Task: estimate the DFT (PBEsol) result for AlVO4 (aluminum orthovanadate) (Cmcm).
Answer: volume 10.8 Å³ per atom

Task: estimate the rev-vdW-DF2 result for a neutral Cl vacancy in Rb2AgBr3Cl (Amm2) (28-atom cell).
Answer: density of states within about 0.4 eV of the Fermi level 0.325 states/eV per atom

Q: What does HSE06 hybrid DFT give for Co incorporated on the Rh sublattice in TiIr6Rh (Fm-3m) (substitution level 1/4)?
A: The density of states within about 0.4 eV of the Fermi level is 0.597 states/eV per atom, the spin polarisation near the Fermi level is -9.90 % and the largest spin moment on one atom is 2.319 μB.

Q: What does HISS give for Ga incorporated on the Mn sublattice in Y2MnSe4 (I41/amd) (substitution level 1/4) (remark: doubtful: the moment doesn't fit the electron count, so bands are partly filled on this k-mesh)?
A: The computed widest gap near the Fermi level is 1.124 eV, the computed gap between filled and empty levels is 0.000 eV, the net spin moment of the cell is 14.5 μB and the largest spin moment on one atom is 4.617 μB.